Calculated properties

ordered Mg0.25Zn0.75O (space group P3m1, No. 156), neutral O vacancy (VO) (site 3 of 4), 32-site supercell
functional: GGA-PBEsol
average displacement of first-nearest-neighbor atoms away from the defect site: -0.075 Å
largest displacement of a host atom: 0.294 Å

GaSb (space group P3m1, No. 156), neutral Ga antisite on the Sb site (GaSb), 36-site supercell
functional: GGA-PBE
average displacement of first-nearest-neighbor atoms away from the defect site: -0.163 Å
largest displacement of a host atom: 0.170 Å

WTiMo2Te8 (space group P3m1, No. 156), neutral Te vacancy (VTe) (site 8 of 8), 36-site supercell
functional: rev-vdW-DF2
average displacement of first-nearest-neighbor atoms away from the defect site: 0.476 Å
largest displacement of a host atom: 1.758 Å

In4Al3GaSe12 (space group R3, No. 146), neutral Ga antisite on the In site (GaIn) (site 2 of 4), 40-site supercell
functional: GGA-PBE
average displacement of first-nearest-neighbor atoms away from the defect site: -0.101 Å
largest displacement of a host atom: 0.128 Å

ordered Sn0.1Si0.4Ge0.5 (space group Cm, No. 8), neutral Sn antisite on the Si site (SnSi) (site 4 of 4), 30-site supercell
functional: GGA-PBE
average displacement of first-nearest-neighbor atoms away from the defect site: 0.173 Å
largest displacement of a host atom: 0.190 Å

LaIr3B2 (space group P6/mmm, No. 191), neutral La vacancy (VLa), 36-site supercell
functional: r²SCAN
average displacement of first-nearest-neighbor atoms away from the defect site: -0.038 Å
largest displacement of a host atom: 0.395 Å

Zn3GeO4 (space group R3m, No. 160), neutral Zn vacancy (VZn) (site 1 of 3), 32-site supercell
functional: rev-vdW-DF2
average displacement of first-nearest-neighbor atoms away from the defect site: 0.039 Å

Al5GaN6 (space group P31m, No. 157), neutral N vacancy (VN) (site 3 of 3), 36-site supercell
functional: GGA-PBEsol
average displacement of first-nearest-neighbor atoms away from the defect site: -0.031 Å
largest displacement of a host atom: 0.057 Å

TaNbCN (space group P3m1, No. 156), neutral Nb vacancy (VNb), 36-site supercell
functional: GGA-PBEsol
average displacement of first-nearest-neighbor atoms away from the defect site: 0.124 Å
largest displacement of a host atom: 0.164 Å

TaNb2N3 (space group P-6m2, No. 187), neutral Ta vacancy (VTa), 24-site supercell
functional: GGA-PBEsol
average displacement of first-nearest-neighbor atoms away from the defect site: 0.085 Å
largest displacement of a host atom: 0.111 Å

Be2GeSiAs4 (space group I-4), neutral Si-on-Be antisite (site 2 of 2), 40-atom cell
functional: GGA-PBEsol
average displacement of first-nearest-neighbor atoms away from the defect site: 0.124 Å
largest displacement of a host atom: 0.125 Å

Ge7SeTe6 (space group R3, No. 146), neutral Ge vacancy (VGe) (site 3 of 3), 28-site supercell
functional: r²SCAN
average displacement of first-nearest-neighbor atoms away from the defect site: 0.035 Å
largest displacement of a host atom: 0.288 Å

KFe2As2 (space group I4/mmm, No. 139), neutral K vacancy (VK), 25-site supercell
functional: GGA-PBEsol
average displacement of first-nearest-neighbor atoms away from the defect site: -0.027 Å
largest displacement of a host atom: 0.114 Å

Si7C (space group Amm2), neutral Si vacancy (site 2 of 5), 32-atom cell
functional: r²SCAN
average displacement of first-nearest-neighbor atoms away from the defect site: -0.383 Å
largest displacement of a host atom: 0.606 Å

trigonal Te (space group P3121), neutral Te vacancy, 27-atom cell
functional: GGA-PBE
average displacement of first-nearest-neighbor atoms away from the defect site: -0.331 Å
largest displacement of a host atom: 0.389 Å

Pd6Si2Ge (space group P3, No. 143), neutral Si vacancy (VSi) (site 2 of 2), 27-site supercell
functional: GGA-PBEsol
average displacement of first-nearest-neighbor atoms away from the defect site: -0.054 Å
largest displacement of a host atom: 0.224 Å

YScIn2N4 (space group P4/mmm), neutral N vacancy (next to 2 In and 4 Y), 32-atom cell
functional: GGA-PBEsol
average displacement of first-nearest-neighbor atoms away from the defect site: 0.003 Å
largest displacement of a host atom: 0.087 Å

ordered Sn0.3Si0.7 (space group Cm, No. 8), neutral Sn vacancy (VSn) (site 1 of 3), 30-site supercell
functional: r²SCAN
average displacement of first-nearest-neighbor atoms away from the defect site: -0.391 Å
largest displacement of a host atom: 0.547 Å

NbWSe4 (space group P-6m2, No. 187), neutral Se antisite on the W site (SeW), 24-site supercell
functional: PBE+D3(BJ)
average displacement of first-nearest-neighbor atoms away from the defect site: 0.107 Å
largest displacement of a host atom: 0.175 Å

NbSbO5 (space group Cc, No. 9), neutral O vacancy (VO) (next to 1 Nb and 2 Sb), 28-site supercell
functional: GGA-PBE
average displacement of first-nearest-neighbor atoms away from the defect site: 0.106 Å
largest displacement of a host atom: 0.415 Å

CaCdF4 (space group R-3m, No. 166), neutral F vacancy (VF) (next to 3 Ca and 1 Cd), 24-site supercell
functional: GGA-PBEsol
average displacement of first-nearest-neighbor atoms away from the defect site: 0.085 Å
largest displacement of a host atom: 0.263 Å

Mg2TiGeO6 (space group R3, No. 146), neutral O vacancy (VO) (site 1 of 2), 40-site supercell
functional: GGA-PBE
average displacement of first-nearest-neighbor atoms away from the defect site: 0.059 Å
largest displacement of a host atom: 0.293 Å

ordered Ti0.5Zr0.5S2 (space group P3m1, No. 156), neutral Ti vacancy (VTi), 24-site supercell
functional: PBE+D3(BJ)
average displacement of first-nearest-neighbor atoms away from the defect site: -0.022 Å
largest displacement of a host atom: 0.106 Å

Al6As2PSb3 (space group P31m, No. 157), neutral As vacancy (VAs), 36-site supercell
functional: GGA-PBEsol
average displacement of first-nearest-neighbor atoms away from the defect site: -0.420 Å
largest displacement of a host atom: 1.275 Å